Task: estimate the r2SCAN+rVV10 result for a surface O atom (bonded to 3 Hf, and to Zn of the adsorbate; 1.4 Å below the adsorbate-free surface's top heavy atom) beside intact adsorbed ZnMe2 on hydroxylated (-111) surface of monoclinic HfO2 with 2.3 terminal and 2.3 bridging OH groups per nm² (adsorption density 0.76 nm⁻²).
Answer: shortest bond length O-Hf 2.14 Å, longest bond length O-Hf 2.22 Å and bond length O-Zn (to the adsorbate) 2.12 Å